Task: estimate the LAK on r2SCAN geometries result for an O vacancy (charge +1; the missing O was bonded to 2 Ga and 1 Zn; nearest metals Ga at 1.8 Å, Zn at 2.4 Å, Ga at 3.0 Å, Ga at 3.1 Å and Ga at 3.2 Å) in a-Ga-Zn-O (cation ratio Ga:Zn = 2:1) (remark: not checked against measurements; a learned potential made the glass; this form is never the stable one in HSE06).
Answer: overall ESR hyperfine broadening from In, Ga and H nuclei (standard deviation σ) 137.2 mT, residual In, Ga and H hyperfine-induced ESR width without the dominant nucleus (SD of the full spectrum about its centre) 3.0 mT and normalized participation ratio of the spin density (~170-atom cell) 0.022